Relaxed structures from a DFT study of the reaction Al(CH3CH(CH2)CH3)3* → Al(CH3CH(CH2)CH3)2* + CH3CH(CH2)CH3* on Al/Sc-terminated Al3Sc(111) precovered with 2.0 Me-amd per nm²

They can include metastable forms and reference structures, such as a clean host or a free molecule. Learned potentials proposed many of the starting structures, and made any amorphous part.

A slab (Al84C16H36N8Sc28), relaxed in rev-vdW-DF2 with the first 56 atoms held:
172
Lattice="15.3199 0 0 -7.66 13.2674 0 0 0 27.5" pbc="T T F"
Sc 0 0 6
Al 7.66 0 6
Al 2.736 0.948 6
Al 10.396 0.948 6
Sc 5.471 1.895 6
Al 13.131 1.895 6
Al 0.547 2.843 6
Al 8.207 2.843 6
Al 3.283 3.791 6
Sc 10.943 3.791 6
Al -1.641 4.738 6
Al 6.019 4.738 6
Sc 1.094 5.686 6
Al 8.754 5.686 6
Al -3.83 6.634 6
Al 3.83 6.634 6
Al -1.094 7.581 6
Sc 6.566 7.581 6
Al 1.641 8.529 6
Al 9.301 8.529 6
Sc -3.283 9.477 6
Al 4.377 9.477 6
Al -0.547 10.424 6
Al 7.113 10.424 6
Al -5.471 11.372 6
Sc 2.189 11.372 6
Al -2.736 12.32 6
Al 4.924 12.32 6
Al 6.019 0.316 8.364
Al 13.678 0.316 8.364
Al 1.094 1.264 8.364
Sc 8.754 1.264 8.364
Al 3.83 2.211 8.364
Al 11.49 2.211 8.364
Sc -1.094 3.159 8.364
Al 6.566 3.159 8.364
Al 1.641 4.107 8.364
Al 9.301 4.107 8.364
Sc 4.377 5.054 8.364
Al 12.037 5.054 8.364
Al -0.547 6.002 8.364
Al 7.113 6.002 8.364
Al 2.189 6.95 8.364
Sc 9.848 6.95 8.364
Al -2.736 7.897 8.364
Al 4.924 7.897 8.364
Sc 0 8.845 8.364
Al 7.66 8.845 8.364
Al -4.924 9.793 8.364
Al 2.736 9.793 8.364
Al -2.189 10.74 8.364
Sc 5.471 10.74 8.364
Al 0.547 11.688 8.364
Al 8.207 11.688 8.364
Sc -4.377 12.636 8.364
Al 3.283 12.636 8.364
Al 4.396 0.615 10.682
Al -0.52 1.522 10.733
Al 7.156 1.605 10.703
Al 4.917 3.507 10.685
Al 0.022 4.415 10.69
Al 2.781 5.375 10.741
Al 10.392 5.354 10.73
Al 5.435 6.323 10.733
Al 8.252 7.282 10.734
Sc 3.28 8.214 10.74
Al 5.989 9.195 10.702
Sc 8.756 10.136 10.742
Al 1.628 12.957 10.745
Sc 12.002 0.641 10.767
Sc 2.211 2.51 10.767
Al 9.82 2.524 10.821
Sc -2.193 6.285 10.76
Al 0.534 7.287 10.772
Al -4.382 8.216 10.755
Al -1.618 9.137 10.795
Al 1.071 10.07 10.768
Al -3.792 11.024 10.751
Al 3.878 11.054 10.788
Al 6.56 12.031 10.776
Al 12.675 3.446 10.855
Sc 7.628 4.492 10.873
Sc -1.097 12.016 10.869
Al -5.95 12.935 10.867
Sc 5.499 1.899 12.906
Al 0.432 2.912 12.977
Sc 1.137 5.665 13.016
Al 11.339 6.661 13.016
Sc 6.55 7.591 12.972
Al 6.944 10.379 13.014
Al 13.273 1.745 13.126
Al 8.142 2.808 13.11
Al 3.404 3.818 13.101
Al 9.288 8.518 13.064
Sc 2.205 11.35 13.054
Al 7.775 0.074 13.232
Al 2.893 0.941 13.204
Sc 10.97 3.77 13.177
Al -1.009 7.522 13.22
Al -0.444 10.323 13.205
Al -5.336 11.34 13.168
Al -1.566 4.741 13.341
Al 3.863 6.622 13.274
Al 1.655 8.498 13.302
Sc -3.232 9.453 13.268
Al 4.369 9.472 13.295
Al 4.951 12.278 13.262
Sc -7.519 13.193 13.285
Al 10.421 0.875 13.396
Al 6.021 4.727 13.544
Al 8.742 5.729 13.546
Al -2.715 12.361 13.463
N 10.941 2.189 14.748
N 12.543 4.064 14.73
C 12.386 2.573 14.821
N 1.781 0.829 14.98
N -6.303 11.819 14.969
H 1.936 2.925 15.127
H 8.419 9.804 15.109
N -3.054 9.967 15.429
N -2.559 12.221 15.421
H 5.752 0.937 15.456
N 6.386 4.585 15.502
N 8.326 5.87 15.496
H 9.847 7.289 15.535
H -3.357 7.905 15.483
H 4.726 3.327 15.599
H -2.77 5.899 15.748
C -6.145 12.965 15.664
H 9.121 1.911 15.769
C 1.875 2.052 15.794
C 8.654 10.643 15.778
H 13.001 0.872 16.018
C 13.107 1.969 16.026
H -1.141 2.218 15.98
C 10.123 2.328 15.964
C 12.523 4.824 15.985
C -2.78 11.085 16.098
C 5.45 0.153 16.17
C 7.348 5.236 16.163
C -3.174 8.73 16.192
H 9.979 3.381 16.267
C 5.409 3.841 16.293
C 9.228 6.735 16.254
H 2.783 2.05 16.421
H 0.991 2.191 16.436
H -5.825 10.328 16.419
H 7.759 10.831 16.394
H -1.914 4.607 16.616
H 11.619 4.636 16.588
H -2.25 8.478 16.743
H 4.606 0.554 16.764
H 10.555 1.774 16.818
H -1.35 13.266 16.844
H 5.881 3.078 16.936
H 4.792 4.501 16.93
H 9.911 6.17 16.912
H 8.683 7.481 16.86
H -4.024 8.736 16.901
H 12.715 2.345 16.989
C -6.314 12.989 17.163
H -7.367 13.177 17.433
H 1.949 0.513 17.619
C -2.677 11.097 17.606
H -6.024 12.034 17.611
C 7.324 5.223 17.673
H -1.618 11.051 17.912
H 7.346 4.184 18.037
H -3.094 12.02 18.027
H 6.393 5.672 18.051
H 8.169 5.753 18.118
H -3.19 10.245 18.064
